{"formula": "Si at the coincidence interface of Ru(0001) with two sheets of graphene", "case": "one solute atom per 0.82 nm², matched at 13:16 surface cells, rotated by 13.9°, graphene strained by -1% and -1%", "xc": "r2SCAN+rVV10", "remark": "not checked against measurements; an idealized interface, with no sites tried inside the graphene", "fracture-surface segregation energy of a solute in Ru, from a bulk substitutional site to the Ru fracture surface, negative if bound [eV]": -1.25}
{"formula": "WO2Cl2(g) + (CH3)2NNH2(g) → WO2(CH3N(CH3)NH)Cl(g) + HCl(g)", "xc": "transition-state theory with Eckart tunneling on r2SCAN-D4//ωB97X-D3(BJ)", "remark": "the same calculation in ωB97M-V missed its lab check on rates", "log10 of the high-pressure-limit rate constant (cm³ molecule⁻¹ s⁻¹) at 100 °C": -16.1, "log10 of the high-pressure-limit rate constant (cm³ molecule⁻¹ s⁻¹) at 200 °C": -16.0, "log10 of the high-pressure-limit rate constant (cm³ molecule⁻¹ s⁻¹) at 300 °C": -15.8, "log10 of the high-pressure-limit rate constant (cm³ molecule⁻¹ s⁻¹) at 400 °C": -15.7}
{"formula": "HfZrO4", "sg": "Pc", "case": "Ga on Hf's site next to N on O's site, polar orthorhombic phase, Hf and Zr in alternate (001) planes, charge +3, at a 3-fold site of O, C1 symmetry", "xc": "PBEsol at r2SCAN's lattice", "remark": "further local modes may be missing", "length of the shortest N–O bond at the defect center [Å]": 1.311}
{"formula": "a 6-atom Zn cluster on Ti(0001)", "case": "lowest flat-lying form", "xc": "GGA-PBEsol", "remark": "the program warned about an electronic state; the slab's magnetism may be an artefact", "closest Zn···Zn contact within the cluster [Å]": 2.64, "nearest-neighbour distance to surface Ti [Å]": 2.50, "total Hirshfeld spin moment of the cluster [μ_B]": 0.0, "cluster/support interaction energy with the isolated cluster kept at its adsorbed geometry (positive for attraction) [eV]": 10.65}
{"formula": "WCl5 adsorbed on bare wurtzite ZnO(10-10)", "case": "coverage 0.75 per nm², intact", "xc": "rev-vdW-DF2//r2SCAN+rVV10", "remark": "not checked against measurements; a bond of the surface opens", "electronic adsorption energy ΔE_ads, exothermic negative [eV]": -3.24}
{"formula": "one sulfur atom on free-standing monolayer hexagonal BN with a four-atom pore made by removing one N and its three neighbours", "xc": "r2SCAN+rVV10", "remark": "r2SCAN+rVV10 missed the one such barrier measured; bonds of the sheet break open; the top is no saddle, but the path's highest minimum; only between two bound sites, not for getting free; leaving the opening costs more", "barrier height for translocation through the sheet starting from where it lands [eV]": 0.00, "barrier to pass through the sheet from its deepest site [eV]": 0.03}
{"formula": "Ti in place of Al at the NiAl(110) / TaN(0001) (WC-type, Ta-terminated) coincidence interface", "case": "most energetically favourable site, 1 impurity atom per 1.51 nm², cell matching 13:20, misorientation 16.1°, strain on TaN 1.5%/-0.6%", "xc": "r²SCAN", "remark": "an idealized interface, with no sites tried inside the TaN", "shortest Ti-Ni distance from the solute [Å]": 2.41, "shortest Ti-Al distance from the solute [Å]": 2.85, "Voronoi atomic volume of segregated Ti [Å³]": 12.2}
{"formula": "hexagonal La2O3", "case": "defect pair of the lanthanum vacancy and a substitutional germanium impurity at the lanthanum site (V_{La}–Ge_{La}), charge -1, spin 1/2, about C1 symmetry, nucleus: La with 7 O at 2.33 to 2.73 Å, 2.59 Å from the atom with the most spin", "xc": "HSE", "remark": "this charge is never the stable one", "integrated spin magnetization in the atom's Voronoi volume [electrons]": 0.011, "PAW-sphere s spin population of the atom [electrons]": 0.001, "p-projected spin magnetization within the atom's PAW sphere [electrons]": 0.009, "d contribution to the site's PAW-sphere spin magnetisation [electrons]": -0.002, "f-projected spin magnetization within the atom's PAW sphere [electrons]": 0.003}
{"formula": "β-Si3N4 (0001) with surface densities of 6.0 nm⁻² for NH2 and 6.0 nm⁻² for NH", "case": "Mo atom (in a molecule with no bond to the surface; bonded to 4 N) of intact adsorbed Mo(NtBu)2(NMe2)2, 0.67 nm⁻² coverage", "xc": "r2SCAN ΔSCF on r2SCAN+rVV10 geometries", "remark": "not checked against measurements; less sure for a transition metal in a compound", "core-level Mo 3d5/2 binding-energy shift (relative to Mo bonded to 4 N in gaseous Mo(NtBu)2(NMe2)2) [eV]": -0.50, "initial-state part of the Mo 3d5/2 shift (relative to Mo bonded to 4 N in gaseous Mo(NtBu)2(NMe2)2) [eV]": 0.21, "final-state (screening) part of the Mo 3d5/2 shift (relative to Mo bonded to 4 N in gaseous Mo(NtBu)2(NMe2)2) [eV]": -0.71}
{"formula": "pristine amorphous Al2O3 surface", "case": "one impact of a neutral 15 eV Ar atom, normal impact, in-plane distance from the aim point 0.79 Å for O (depth 0.6 Å) and 0.88 Å for Al (depth 1.2 Å), sample at 0 K, depths referenced to the topmost host atom, negative outward", "xc": "r2SCAN molecular dynamics", "remark": "the total energy wasn't well conserved; one trajectory, not a mean; a learned potential made the glass", "potential energy change at 70.8 fs [eV]": 6.63, "potential energy change at 93.1 fs [eV]": 6.40, "potential energy change at 117.1 fs [eV]": 6.64, "potential energy change at 159.1 fs [eV]": 6.59, "potential energy change at 537.1 fs [eV]": 2.40}
{"formula": "Si3Ge:Tl (P-4m2, 12.5% of Ge sites, [Tl] = 1.5×10²¹ cm⁻³)", "case": "atomically ordered alloy, neutral dopants on a regular lattice, r2SCAN cell of the dopant-free crystal, SOC off", "xc": "r²SCAN", "remark": "not checked against measurements", "ΔE_V on doping (host-core aligned) [eV]": 0.343, "Bloch character retained by the valence band edge [%]": 82, "percentage contribution of thallium to the valence band maximum (VBM) [%]": 11, "E_C(doped) − E_C(undoped) with the host cores aligned [eV]": 0.062, "fraction of spectral weight preserved at the conduction band edge [%]": 95, "Tl-projected weight of the conduction-band edge [%]": 6.7}
{"formula": "Ta2AlC", "sg": "P63/mmc", "case": "vacancy-mediated niobium diffusion, replacing aluminum, with an aluminum-site vacancy as its partner", "xc": "optB86b-vdW on r2SCAN geometries", "remark": "not checked against measurements", "E_b(solute–vacancy), with E_b > 0 for attraction [eV]": -0.06}
{"formula": "amorphous Ga2O3", "case": "O atom (of a hydroxyl; neighbours Ga at 1.96 Å (which has 5 O), Ga at 1.99 Å (5 O); H at 0.988 Å; 0.99 Å from the defect) at interstitial H (charge -1; as a hydroxyl; nearest metals Ga at 2.4 Å, Ga at 2.6 Å, Ga at 2.6 Å, Ga at 2.7 Å and Ga at 2.8 Å)", "xc": "LAK on r2SCAN geometries", "remark": "such values missed their lab check; a learned potential made the glass; metals trap two of the electrons; includes a lasting rearrangement of the glass", "¹⁷O quadrupolar coupling constant C_Q [MHz]": -5.07, "EFG asymmetry parameter η": 0.71}
{"formula": "bare AlN(10-10) surface", "case": "ordered monolayer of the carboxylic acid C12H25NO2 (R-COOH → RCOO* + H*, R = 11-aminoundecyl, H* on a surface anion), areal density 3.24 nm⁻², 1-molecule supercell", "xc": "optB88-vdW on rev-vdW-DF2 geometries", "remark": "this kind of calculation missed its lab check; such changes were mostly too negative", "Φ_coated − Φ_uncoated (step in E_vac at zero band bending) [eV]": -2.24}
{"formula": "bulk PdCl2", "sg": "Pnnm", "case": "etch reaction PdCl2(s) + 2 PEt3(g) → PdCl2(PEt3)2(g)", "xc": "RPBE//r2SCAN+rVV10", "remark": "only r2SCAN+rVV10 has a lab check's verdict", "overall ΔE per removed atom [eV]": -2.32}
{"formula": "cod(ads) + O(ads) → cyclo[CH2CH2CHCHCH2CHCHCH](ads) + OH(ads) on Rh(100)", "case": "cod: 1,5-cyclooctadiene", "xc": "harmonic transition-state theory on rev-vdW-DF2", "remark": "this method missed its lab check on barriers; a lower path, on which other bonds change too, may exist", "log10 of the forward rate constant in site⁻¹ s⁻¹ at 200 °C and unit coverages": 1.5, "log10 of the forward rate constant in site⁻¹ s⁻¹ at 300 °C and unit coverages": 3.6, "log10 of the forward rate constant in site⁻¹ s⁻¹ at 400 °C and unit coverages": 5.0, "log10 k_b (s⁻¹ per site, unit coverages) at 300 °C": -0.9}